Computed values

| Crystal | Space group | System | Method | Remark | Result |
|---|---|---|---|---|---|
| amorphous In-Ga-Zn oxide (In:Ga:Zn = 3:1:2) | - | O atom (bonded to 1 In and 2 Ga at 1.81 to 2.21 Å), defect-free, quenched sample 4 | r2SCAN | such values missed their lab check; a learned potential made the glass | quadrupole coupling C_Q of ¹⁷O 5.04 MHz; field-gradient asymmetry η 0.54 |
| gaseous AuCl(OH2) | - | - | PBE0-D3(BJ) | - | dipole moment 7.55 D; HOMO energy -7.16 eV; calculated HOMO-LUMO gap 5.33 eV; zero-point energy 69.0 kJ/mol; standard entropy at 298 K 311 J/(mol K); harmonic wavenumber of the strongest infrared band 527 cm-1 |
| rutile TiO2 with 2 Y for Ti and 1 O vacancy in 8 formula units | - | lowest arrangement found, (110) film at 0% biaxial strain, space group Imm2, the ideal rutile cell's axes a ≤ b | LDA | the same calculation in PBEsol on the r2SCAN+rVV10 structure missed its lab check; for one orientation of the dopants | optical permittivity along a 5.41; optical permittivity along b 5.41; optical permittivity along c 6.00 |
| Si2N2O | Cmc21 | P on Si's site next to interstitial H, charge -1, spin 1/2, about C1 symmetry, nucleus: N with 2 Si at 1.64 to 1.65 Å, 2.76 Å from the atom with the most spin | HSE06 | this charge is never the stable one | net p spin on the atom (in its PAW sphere) 0.037 electrons |
| polar orthorhombic (Pca21) Hf0.5Zr0.5O2 with Ca on 3.12% of the cation sites and compensating vacancies on 1.56% of the O sites | - | (001) film at +2% biaxial strain, one quasi-random Zr16Hf15CaO63 cell, uniform polarization reversal with the polar and spacer layers swapping roles | LDA | the same calculation in r2SCAN+rVV10 missed its lab check; real films switch at far lower fields | intrinsic coercive field from the path's steepest slope (forward) 36.0 MV/cm; intrinsic coercive field from the path's steepest slope (backward) 26.9 MV/cm |
| monoclinic zirconium oxide | P2$_1$/c | pair made of a Cl-for-O substitution and H at an interstitial site, charge 0, at a 3-fold site of O, C1 symmetry, local vibrational mode: the 3rd highest of 3 | HSE06 at r²SCAN's lattice | - | harmonic wavenumber (72-site cell, one k-point) 903 cm-1 |
| zinc-blende GaP | F-43m | vacancy of Ga, charge -1, spin 1, about C3v symmetry, nucleus: Ga with 4 P at 2.34 to 2.37 Å, 2.34 Å from the atom with the most spin, mean of 3 alike | DD-PBE0 on HSE06 geometries | the isotropic part lacks core polarization | isotropic ⁶⁹Ga hyperfine coupling a -18.4 MHz; axial ⁶⁹Ga hyperfine coupling b (A∥ = a + 2b) 0.90 MHz |
| pristine W(110) | - | tricarbonyl(trimethylenemethane)ruthenium adsorbed, slab cell with a surface area of 1.13 nm² | r²SCAN+rVV10 | the adsorbed molecule has a nearly broken bond | shortest distance from the molecule's C to the surface's W 2.08 Å; shortest distance from the molecule's O to the surface's W 2.01 Å; shortest distance from the molecule's H to the surface's W 2.01 Å; elongation of the molecule's most stretched Ru-C bond on adsorption 74 %; net Bader charge of the adsorbed molecule -3.31 e |
| gallium(III) nitride | - | gallium–nitrogen divacancy, charge -1, spin 1/2, about C1 symmetry, nucleus: Ga with 4 N at 1.85 to 1.98 Å, 3.87 Å from the atom with the most spin | HSE06 | the isotropic part lacks core polarization | principal ⁶⁹Ga hyperfine value (smallest in size) -6.25 MHz; principal ⁶⁹Ga hyperfine value (middle in size) -7.11 MHz; principal ⁶⁹Ga hyperfine value (largest in size) -7.18 MHz |
| gallium zinc oxide (amorphous, 1 Ga per 5 Zn) | - | Ga atom (with a share of the trapped electrons; neighbours O at 1.84, 1.89 and 1.96 Å; nearest metal Zn at 2.35 Å; 3.86 Å from the defect) at interstitial H (charge -1; as a hydroxyl; nearest metals Zn at 2.4 Å, Zn at 2.4 Å, Zn at 2.4 Å, Ga at 2.9 Å and Zn at 2.9 Å) | HSE06 ΔSCF on r²SCAN geometries | not checked against measurements; a learned potential made the glass; metals trap two of the electrons, and in HSE06 such forms are almost never as stable as charge +1; without the cell's charged background, about 0.2 eV higher per unit of positive charge | core-level Ga 2p binding-energy shift (relative to its element's mean in the defect-free film) -0.87 eV |
| bare Ru(0001) surface | - | intact adsorbed tBuNH2, coverage = 0.99/nm2 | r²SCAN on r²SCAN+rVV10 geometries | - | work function with the adsorbate 3.72 eV |
| AlH(CH3)2Cl + RhCl2 → AlH(CH3)Cl + Rh(CH3)Cl2 reaction with all species adsorbed on Al/Rh-terminated RhAl(110) | - | - | r²SCAN+rVV10//rev-vdW-DF2 | the same calculation in rev-vdW-DF2 missed its lab check; a bond is so stretched that an adsorbate may be little more than its pieces; the barrier may be far too high, as the path may not begin at the reactant's lowest pose | activation barrier from the separately adsorbed reactants 1.13 eV |
| Si-N bond breaking by acid hydrolysis (H$_3$O⁺, aqueous) in the Si(CH$_3$)(OH)$_2$-NHSiH$_3$ cluster model of SiCN | - | 3 extra explicit H2O, [etchant] = 1 M, associative pathway | ωB97M-V/SMD//B3LYP-D4 | this method missed its lab check; ωB97M-V's Si-N barriers are far below those from measured etch rates | gas-phase electronic part of the Gibbs energy barrier at 25 °C -84.5 kJ/mol; continuum solvation part of the Gibbs energy barrier at 25 °C 47.3 kJ/mol; zero-point part of the Gibbs energy barrier at 25 °C 14.4 kJ/mol; thermal enthalpy part of the Gibbs energy barrier at 25 °C -7.6 kJ/mol; entropic (-TΔS) part of the Gibbs energy barrier at 25 °C 71.1 kJ/mol |
| isolated system of one neutral nitrogen atom and one neutral krypton atom | - | state: lowest found, energy reference: free atoms | scalar-relativistic CCSD(T) | not checked against measurements | interaction energy (1.6 Å apart) 4.282 eV; interaction energy (1.8 Å apart) 3.103 eV; interaction energy (2 Å apart) 2.258 eV; interaction energy (2.2 Å apart) 1.216 eV; interaction energy (2.4 Å apart) 0.625 eV; interaction energy (2.6 Å apart) 0.306 eV |
| gas-phase reaction Cu3Cl3 → 3 CuCl | - | - | rev-vdW-DF2//PBE0-D3(BJ) | not checked against measurements | dissociation enthalpy at 298 K 528.5 kJ/mol |
| monoclinic ordered Ga$_{0.125}$Al$_{0.875}$N | Cm | C-for-Al substitution, alloy with ordered site occupancy, 4b crystallographic site with 4 adjacent nitrogen atoms, 1.89 Å away on average | r²SCAN with HSE06 band edges | this method missed its lab check on levels | zero phonon line (hole capture at charge 0) 3.68 eV; relaxation energy (hole capture at charge 0) 1.07 eV; mean phonon energy (hole capture at charge 0) 72 meV; lower bound on the Huang Rhys factor (hole capture at charge 0) 14.8; classical barrier to nonradiative capture (hole capture at charge 0) 1.59 eV; emission width at 300 K (hole capture at charge 0) 0.70 eV |
| an isolated pair of neutral Kr and Cd atoms | - | lowest electronic state found, head-on collision, by centre-of-mass energy | scalar-relativistic LDA | not checked against measurements | distance of closest approach (at 1000 eV) 0.669 Å; distance of closest approach (at 3000 eV) 0.4728 Å |
| gaseous FeI2(CO)3 | - | name: tricarbonyldiiodoiron | PBE0-D3(BJ)//ωB97X-D3(BJ) | not checked against measurements; a ground state's spin is unsure | vertical ionization energy 8.21 eV; adiabatic electron affinity 3.32 eV |
| a free-standing (011) film of 4 cation layers cut from polar orthorhombic (Pca21) Hf0.5Zr0.5O2 | - | polar axis c, Hf and Zr in alternate planes, with 1 × (OH⁻ added on the positive face and H⁺ added on the negative face) per 37 Å² cell | PBEsol on r²SCAN+rVV10 geometries | not checked against measurements | surface energy (mean of both faces, relative to the crystal and free H2O at 0 K) 0.99 J/m²; energy relative to the bulk monoclinic (P21/c) phase and free H2O at 0 K 636.5 meV per cation; energy of the crystal that it was cut from relative to the bulk monoclinic (P21/c) phase 55.2 meV per cation; energy change from the bare film (per pair of charges put on the faces, taking up H2O, negative if favorable) -3.162 eV |
| the gas-phase dissociative ionization e⁻ + MoHF3 → MoF3⁺ + H + 2 e⁻ | - | - | ωB97M-V//ωB97X-D3(BJ) | not checked against measurements | thermochemical threshold energy at 0 K 11.97 eV |
| initially bare Cu(100), after adsorbing 11.8 H per nm² | - | 1.01 nm² cell | r²SCAN+rVV10 | - | mean Bader charge before the modification (surface Cu bonded to 2 H of the added atoms) -0.02 e; mean Bader charge after the modification (surface Cu bonded to 2 H of the added atoms) 0.20 e; mean length of the intact back bonds to Cu before the modification (surface Cu bonded to 2 H of the added atoms) 2.499 Å; mean length of the intact back bonds to Cu after the modification (surface Cu bonded to 2 H of the added atoms) 2.588 Å |
| CHCHCO(ads) → CCHCO(ads) + H(ads) on the Co(0001) surface | - | - | harmonic transition-state theory on r²SCAN+rVV10//rev-vdW-DF2 | the same calculation in rev-vdW-DF2 missed its lab check on barriers | log10 of the forward rate constant in s⁻¹ (200 °C) 5.9; log10 of the forward rate constant in s⁻¹ (300 °C) 7.2; log10 of the forward rate constant in s⁻¹ (400 °C) 8.1; log10 of the backward rate constant in s⁻¹ (300 °C, per site at unit coverages) 8.4 |
| α-cristobalite SiO$_2$(101) slab with single (Q3) silanols at a coverage of 4.9 nm⁻² | - | C atom (in a molecule with no bond to the surface; bonded to 3 H and Si; one of 6 alike) of intact adsorbed SiMe3(NHSiMe3), coverage = 0.61/nm2 | r²SCAN ΔSCF on r²SCAN+rVV10 geometries | not checked against measurements | core-level C 1s binding-energy shift (relative to C bonded to 3 H and Si in gaseous SiMe3(NHSiMe3)) -0.18 eV; initial-state part of the C 1s shift (relative to C bonded to 3 H and Si in gaseous SiMe3(NHSiMe3)) 0.52 eV; final-state (screening) part of the C 1s shift (relative to C bonded to 3 H and Si in gaseous SiMe3(NHSiMe3)) -0.70 eV |
| MoOCl$_4$* + Si* → MoOCl$_3$* + SiCl* on Si-terminated tetragonal MoSi$_2$(112) | - | - | harmonic transition-state theory on RPBE//rev-vdW-DF2 | the surface itself rearranges | log10 of the forward rate constant in s⁻¹ (200 °C, per site at unit coverages) 4.1; log10 of the forward rate constant in s⁻¹ (300 °C, per site at unit coverages) 5.6; log10 of the forward rate constant in s⁻¹ (400 °C, per site at unit coverages) 6.6; log10 of the backward rate constant in s⁻¹ (300 °C, per site at unit coverages) 1.8 |
| gas-phase dissociative electron attachment e⁻ + CH2=CMeCOOMe → CH3C(CH2)CO2 + CH3⁻ | - | parent molecule: methyl methacrylate | ωB97M-V//ωB97X-D3(BJ) | not checked against measurements | thermochemical threshold energy at 0 K 3.71 eV |
| N on O's site with added H near the interface of amorphous Al2O3 on amorphous InGaZnO4 | - | 2.7 Å into the amorphous InGaZnO4 from interface 2 | TASK | one site in one model; a metastable level in HSE06; the glass itself may hold the carrier; includes a wider rearrangement of the stack; an unsure charge correction; its depth differs with its charge; the same calculation in HSE06 missed its lab check | transition level above valence band of amorphous InGaZnO4 (+2/+1) 1.54 eV |
| Ir(111) with an adatom | - | reaction IrCl2(CO)3* → IrCl2(CO)3(g) at the added Ir atom (originally bonded to 3 Ir), 1.59 nm² cell | rev-vdW-DF2//r²SCAN+rVV10 | not checked against measurements; a state may be metastable | desorption energy of the etch product 4.29 eV |
| amorphous Si$_3$N$_4$ with NH$_2$ and NH surface densities of 4.3 and 4.3 nm⁻² | - | etch step (*N)2(*NH)Si(NH2) + HF(g) → (*N)2SiF(NH2)···*NH2 (HF adding across the Si-N back bond (to *NH)), at the Si that starts bonded to N at 1.71, N at 1.71, N at 1.81 and N at 1.85 Å, 1.16 nm² cell | rev-vdW-DF2//r²SCAN+rVV10 | r2SCAN+rVV10 missed its lab check on barriers; a lower path may exist; its edge-sharing tetrahedra may be unusually reactive; one patch of a glass that a learned potential made; one site of one small amorphous model; the surface is metastable, as it has a lower form | activation barrier (from the adsorbed state) 1.57 eV; transition-state energy (relative to the separated reactants) 0.67 eV |
| Al(Me-amd)(C$_2$H$_5$) on IrAl(110) terminated by both Al and Ir | - | Me-amd: N,N'-dimethylacetamidinate | optB88-vdW//rev-vdW-DF2 | the same calculation in rev-vdW-DF2 missed its lab check | formation energy (against Al(s), CH4(g), NH3(g) and H2(g)) 2.26 eV |
| Cl–Si(100)(2×1) with one Si–Cl bond per dimer atom | - | surface Si atom (bonded to Cl and 2 Si, and to C of the adsorbate; 1.8 Å below the adsorbate-free surface's top heavy atom) beside reacted butanal (inserted into a surface Si-Si bond), coverage = 0.85/nm2 | r²SCAN on r²SCAN+rVV10 geometries | other products may be lower | Bader charge of Si (ground state) 1.38 e; Bader charge of Si (with the core hole, counting its charge) 0.18 e |
| the gas-phase dissociative ionization e⁻ + GaMe2(Me-amd) → GaMe(Me-amd)⁺ + CH3 + 2 e⁻ | - | Me-amd: N,N'-dimethylacetamidinato | PBE0-D3(BJ)//ωB97X-D3(BJ) | not checked against measurements | thermochemical threshold energy at 0 K 8.34 eV |
| Si0.5Ge0.5(100), with OH on each dimer's Si and H on its Ge, on alternate sides of the row, after replacing 3.3 OH per nm² by F | - | reaction OH(surface) + 1/2 F2(g) → F(surface) + 1/2 O2(g) + 1/2 H2(g), A = 1.23 nm² per surface cell | rev-vdW-DF2//r²SCAN+rVV10 | r2SCAN+rVV10 missed its lab check on metals; one random arrangement of the alloy | mean reaction energy (from zero up to this coverage) -0.67 eV |